When oxygen interstitial in low-density a-InGaZnO4 with a density of 5.53 g cm⁻³ (at a site where it rests at charge 0 as a peroxide ion, with O bonded to Zn at 2.05 Å, Zn at 2.05 Å, Zn at 2.35 Å, and O bonded to Zn at 2.14 Å, In at 2.20 Å, In at 2.26 Å, Fermi level at the conduction band minimum, against ½O2) is calculated with r2SCAN (remark: a learned potential made the glass; not checked against measurements, and a related check on crystals missed; a single hole may be bound too weakly; one site in one model), the ΔEf (charge -1) is 0.10 eV.